First-principles data

compound, symmetry, functional, volume [Å^3/atom]
rhombohedral PrThAsTe, #160, r²SCAN+rVV10, 30
orthorhombic Li11Si2B3, #65, PBE, 15